First-principles data

PBEsol run on Au5 Cu3 Sn8 (P3m1, trigonal), neutral nitrogen interstitial defect, 48-atom cell, from the pure elements finished: formation enthalpy = 2.1 eV
HSE06 run on Ca1 O4 S1 (I41/a, tetragonal), neutral interstitial oxygen, 24-atom cell, from the pure elements (remark: doubtful: it includes the strain energy of another functional's geometry) finished: formation enthalpy = 2.8 eV
r2SCAN run on B1 Li1 O3 Zn1 (P-1, triclinic), neutral lithium antisite on the zinc site (3-fold site), 48-atom cell, from the pure elements finished: formation enthalpy = 0.8 eV
r2SCAN run on Ba2 Pd9 Sr1 (C2/m, monoclinic), neutral interstitial palladium, 36-atom cell, from the pure elements finished: formation enthalpy = 1.8 eV
SevenNet-0 (machine-learned potential) run on Li1 Lu1 Te2 (P-3m1, trigonal), neutral hydrogen interstitial defect, 36-atom cell, from the pure elements finished: formation enthalpy = 0.2 eV
PBEsol run on Sc3AuO6 (P-1), neutral Au-on-Sc antisite (6-fold site), 30-atom cell, from the pure elements finished: formation enthalpy = 9.6 eV
MACE-MPA-0 (machine-learned potential) run on Co3 Ni3 Pt2 (P-4m2, tetragonal), neutral platinum antisite on the nickel site (next to 4 Co, 4 Ni and 4 Pt), 32-atom cell, from the pure elements finished: formation enthalpy = 0.0 eV
PBEsol run on As4 Ga1 In3 (P-4m2, tetragonal), neutral interstitial arsenic, 32-atom cell, from the pure elements finished: formation enthalpy = 2.4 eV
r2SCAN+rVV10 run on Al1 Cr1 Cu1 (P4/nmm, tetragonal), neutral aluminum antisite on the copper site, 24-atom cell, from the pure elements finished: formation enthalpy = 0.3 eV
rVV10 run on TaNb2WSe8 (Pmm2), neutral Ta interstitial, 24-atom cell, from the pure elements finished: formation enthalpy = 0.1 eV
PBEsol run on C2 Ge1 In1 Sc4 (P-6m2, hexagonal), neutral scandium antisite on the germanium site, 32-atom cell, from the pure elements (remark: doubtful) finished: formation enthalpy = 1.6 eV
HSE06 run on TaNb5As2P4 (P1), neutral As-on-Nb antisite (site 3 of 5), 48-atom cell, from the pure elements (remark: doubtful: it includes the strain energy of another functional's geometry) finished: formation enthalpy = 4.5 eV
HSE06+D3(BJ) run on Sb8Te3 (C2/m), neutral N interstitial, 33-atom cell, Sb-rich (remark: doubtful: it includes the strain energy of another functional's geometry) finished: formation enthalpy = 2.6 eV
HSE06 run on Ag1 Au2 Mg2 (P4/mbm, tetragonal), neutral gold monovacancy, 30-atom cell, from the pure elements (remark: doubtful: it includes the strain energy of another functional's geometry) finished: formation enthalpy = 0.8 eV
PBEsol run on PdAl6Ge2 (P31m), neutral Ge-on-Al antisite (11-fold site), 27-atom cell, from the pure elements finished: formation enthalpy = 0.4 eV
PET-OMat-S (machine-learned potential) run on Co1 Fe7 (Pmmm, orthorhombic), neutral iron monovacancy (site 1 of 5), 32-atom cell, Co-rich finished: formation enthalpy = 2.2 eV
HSE06 run on B4 Cu1 Li6 O10 (P1, triclinic), neutral copper antisite on the boron site (site 2 of 4), 42-atom cell, from the pure elements (remark: doubtful: it includes the strain energy of another functional's geometry) finished: formation enthalpy = 6.8 eV
r2SCAN run on C3 Ta5 Ti1 (R3, rhombohedral), neutral oxygen interstitial defect, 36-atom cell, from the pure elements finished: formation enthalpy = -3.1 eV
HSE06 run on Ga1 In3 Te4 (Cmmm, orthorhombic), neutral indium monovacancy (site 1 of 2), 32-atom cell, from the pure elements (remark: doubtful: it includes the strain energy of another functional's geometry) finished: formation enthalpy = 0.3 eV
optPBE-vdW run on In1 N8 Sc5 Y2 (C2/m, monoclinic), neutral nitrogen monovacancy (next to 3 Sc and 3 Y), 32-atom cell, from the pure elements (remark: doubtful: it includes the strain energy of another functional's geometry) finished: formation enthalpy = 3.9 eV
HSE06 run on Al1 Ga6 N3 P4 (R3m, rhombohedral), neutral nitrogen antisite on the phosphorus site (site 2 of 4), 56-atom cell, from the pure elements (remark: doubtful: it includes the strain energy of another functional's geometry) finished: formation enthalpy = 0.1 eV
r2SCAN run on Ti1 V3 (Fm-3m, cubic), neutral titanium monovacancy, 32-atom cell, V-rich finished: formation enthalpy = 1.9 eV
r2SCAN+D3(BJ)+SOC run on Rh2 Ti2 Y1 (I4/mmm, tetragonal), neutral titanium monovacancy, 25-atom cell, from the pure elements (remark: doubtful: it includes the strain energy of another functional's geometry) finished: formation enthalpy = 2.8 eV
HSE06+D3(BJ) run on W2V2S7Se (P3m1), neutral V vacancy (next to 6 S), 36-atom cell, from the pure elements (remark: doubtful: it includes the strain energy of another functional's geometry) finished: formation enthalpy = 6.6 eV
optPBE-vdW run on Al2 N3 Sc1 (P3m1, trigonal), neutral scandium monovacancy (site 2 of 2), 48-atom cell, from the pure elements (remark: doubtful) finished: formation enthalpy = 9.4 eV
r2SCAN+SOC run on Al7 In6 (R-3m, rhombohedral), neutral aluminum monovacancy (12-fold site), 26-atom cell, Al-rich (remark: doubtful: it includes the strain energy of another functional's geometry) finished: formation enthalpy = 0.1 eV
r2SCAN run on Co2Hf3Si4 (C2/m), neutral Hf vacancy (13-fold site), 27-atom cell, from the pure elements finished: formation enthalpy = 3.2 eV
PET-OMat-S (machine-learned potential) run on ScAl2P3 (P-6m2), neutral Al vacancy, 24-atom cell, from the pure elements finished: formation enthalpy = 2.9 eV
r2SCAN+D3(BJ)-ATM run on Li5 Nb1 O5 (C2/c, monoclinic), neutral oxygen monovacancy (site 3 of 3), 44-atom cell, from the pure elements finished: formation enthalpy = 6.6 eV
SevenNet-0 (machine-learned potential) run on SnSi3C2Ge2 (P3m1), neutral C vacancy (next to 3 Si and 1 Sn), 32-atom cell, from the pure elements finished: formation enthalpy = 0.0 eV
vdW-DF2 run on In1 Ir1 O6 Sr2 (C2/m, monoclinic), neutral strontium monovacancy, 30-atom cell, from the pure elements (remark: doubtful: it includes the strain energy of another functional's geometry) finished: formation enthalpy = 7.0 eV
WC run on TaMoCN (P-3m1), neutral Ta-on-Mo antisite, 32-atom cell, from the pure elements (remark: doubtful: it includes the strain energy of another functional's geometry) finished: formation enthalpy = -0.8 eV